Computed values

[r²SCAN+rVV10] α-cristobalite SiO2(101) with 4.9 single silanols per nm², band of the torsion of OH bonded to Si (one mode per cell) at the reacting site before the step O-HfCl3* + iPrOH → O-HfCl2(OiPr)* + HCl (earlier: HfCl4 binds at O-H and loses Cl as HCl), 1.6 nm² cell (remark: such values missed their lab check in r2SCAN+rVV10): harmonic wavenumber = 509 cm-1, harmonic wavenumber with D in place of H = 369 cm-1
[r²SCAN+rVV10] β-Si3N4(0001) (NH2: 6.0 nm⁻², NH: 6.0 nm⁻²), band of the rock of NH2 bonded to Si (5 modes per cell) at the reacting site before the step Ru(dmbd)(CO)3 → Ru(dmbd)(CO)2* + CO (dmbd = 2,3-dimethylbutadiene), 1.5 nm² cell (remark: not checked against measurements): infrared intensity (per cell, field normal to the surface) = 9.2 km/mol
[RPBE//rev-vdW-DF2] deposition of solid Rh from one RhH(PF3)4(g) and 1/4 O2(g), releasing 4 PF3(g) and 1/2 H2O(g) (remark: this method missed its lab check, putting depositions too far uphill): electronic reaction energy = 0.37 eV, reaction free energy with each gas at 1 bar (200 °C) = -2.23 eV, reaction free energy with each gas at 1 bar (300 °C) = -2.74 eV, reaction free energy with each gas at 1 bar (400 °C) = -3.23 eV
[HSE06 hybrid DFT] ordered Hf0.5Zr0.5O2 in Pc, no. 7, H(i)-W(Hf) associate, net spin 2 μB at charge -1 and 1 μB at charge -2, in a metastable form at charge -1 (remark: such barriers missed their lab check, and real ones can be far lower): classical capture barrier from the configuration-coordinate curves (electron capture at charge -1) = 0.00 eV, Marcus capture barrier (electron capture at charge -1) = 0.00 eV
[LAK on r²SCAN geometries] amorphous gallium zinc oxide with an atomic Ga:Zn ratio of 5:1, O atom (bonded to 2 Ga and 1 Zn at 1.84 to 2.10 Å), defect-free, quenched sample 7 (remark: such values missed their lab check; a learned potential made the glass): quadrupole coupling C_Q of ¹⁷O = 4.55 MHz
[r²SCAN ΔSCF on r²SCAN+rVV10 geometries] am-HfO2 with a surface F concentration of 6.7 at./nm², Cl atom (bonded to Ti; Cl-Ti 2.19 Å) of intact adsorbed TiCl4, coverage 0.84 per nm² (remark: not checked against measurements; one small patch, and a learned potential made the glass; the surface is metastable, as it has a lower form; a bond of the surface opens): core-level Cl 2p3/2 binding-energy shift (relative to Cl bonded to Ti in gaseous TiCl4) = -1.90 eV, initial-state part of the Cl 2p3/2 shift (relative to Cl bonded to Ti in gaseous TiCl4) = -0.58 eV, final-state (screening) part of the Cl 2p3/2 shift (relative to Cl bonded to Ti in gaseous TiCl4) = -1.32 eV
[r²SCAN+rVV10] bulk NiO in Fm-3m, etch reaction NiO(s) + 2 HCl(g) + NH3(g) → NiCl2(NH3)(g) + H2O(g): overall reaction energy per atom removed = -0.21 eV
[PBEsol on rescaled r²SCAN geometries] titanium aluminide in P4/mmm, no. 123, free-standing 1.27 nm diameter [001] nanowire, indices of the four-atom cell, 32 atoms per repeat, as Al16Ti16 (remark: this method missed its lab check on elements' work functions): work function = 3.78 eV
[r²SCAN+rVV10] TiN(111), with a full layer of NH in the places of the next N, reaction N-H* + ZrCp(NMe2)3 → N-Zr(C5H5)(NMe2)2* + HNMe2 (first ligand exchange), 0.93 nm² cell: zero-point correction to the adsorption energy before reaction = 0.03 eV, zero-point correction to the reaction energy (from the separated reactants to the separated products) = 0.03 eV
[transition-state theory on RPBE with r²SCAN+rVV10's prefactor] single bismuth adatom at an A-type step, with its square microfacet, on Re(0001) (remark: the same calculation in r2SCAN+rVV10 missed its lab check on barriers): rate per path of descending the step by a hop (25 °C) = 1.9e+08 s⁻¹, rate per path of descending the step by a hop (100 °C) = 1.1e+09 s⁻¹, rate per path of descending the step by a hop (250 °C) = 8.5e+09 s⁻¹, rate per path of descending the step by a hop (400 °C) = 2.6e+10 s⁻¹
[HSE06 on r²SCAN geometries] a-In–Ga–Zn–O with cation ratio In:Ga:Zn = 2:1:2, O atom (bonded to 1 In, 1 Ga and 2 Zn; 3.06 Å from the defect) at an O vacancy (charge 0; the missing O was bonded to 2 In and 1 Ga; nearest metals In at 1.5 Å, In at 2.0 Å, Ga at 2.1 Å, Ga at 3.2 Å and Zn at 3.4 Å) (remark: such values missed their lab check; a learned potential made the glass): quadrupole coupling C_Q of ¹⁷O = 3.05 MHz
[ωB97M-V/SMD//B3LYP-D4] second transition state in the aqueous oxidation of the Si-Si bond of SiF2-Si on an edge of a ten-atom cage cut from silicon and capped with H, as on a (100) face (a cluster model of silicon) by H2O2 with HCl, 3 further explicit waters, etchant at 1 mol/L, its parts already together, multistep oxidation; at this point: 2 Si-O bonds form, Si-Si breaks, O-O breaks and H transfer: Si-Si Wiberg bond order (bond to the leaving group) = 0.76, intrinsic atomic orbital charge on the central Si = 1.28 e, intrinsic atomic orbital charge on the leaving Si = -0.02 e, Si-O Wiberg bond order (forming bond) = 0.04
[ωB97X-D3(BJ)] Ga(CH3CH)(C2H5)2 + HF abstraction channel of the gas-phase F + Ga(C2H5)3 reaction: reaction entropy at 298 K and 1 bar = 25.8 J/(mol K), zero-point contribution to the reaction enthalpy = -9.1 kJ/mol
[G0W0@ωB97X-D3(BJ)//ωB97X-D3(BJ)] gaseous Co(CO)(NO)(PH3), name: carbonyl(nitrosyl)(phosphine)cobalt (remark: not checked against measurements; spin-contaminated): binding energy of occupied level 13 (counted from the highest, with levels of like energy grouped) = 13.9 eV, binding energy of occupied level 14 (counted from the highest, with levels of like energy grouped) = 14.2 eV, binding energy of occupied level 15 (counted from the highest, with levels of like energy grouped) = 14.6 eV, binding energy of occupied level 16 (counted from the highest, with levels of like energy grouped) = 14.8 eV, binding energy of occupied level 17 (counted from the highest, with levels of like energy grouped) = 15.1 eV, binding energy of occupied level 18 (counted from the highest, with levels of like energy grouped) = 15.2 eV
[optB88-vdW//rev-vdW-DF2] reaction Ru(dmbd)(CO)3* → Ru(CO)3* + dmbd* on Al-terminated RuAl(100) precovered with 14.9 Al per nm², 1.61 nm² cell, dmbd: 2,3-dimethylbutadiene (remark: the same calculation in rev-vdW-DF2 missed its lab check on clean surfaces' barriers; the surface itself rearranges; an adsorbed state may be short-lived; the barrier may be far too high, as the path may not begin at the reactant's lowest pose; the layer is metastable; only an estimate, as no saddle converged; further bonds break past the saddle): activation barrier from the adsorbed reactant = 1.48 eV
[r2SCAN meta-GGA] gallium nitride in P63mc, no. 186, Be on Ga's site at the threading screw (c-type) dislocation, Burgers vector [0001], line along [0001], lowest core structure found, one defect per 10.4 Å of line (remark: this method missed its lab check in Si; the core shifts or is rebuilt, so it depends on the defects' spacing): binding energy to the dislocation (positive if they attract, Fermi level at mid-gap, charge +1 at the core and -1 in the bulk) = 1.54 eV, binding energy to the dislocation (positive if they attract, charge -1) = 1.16 eV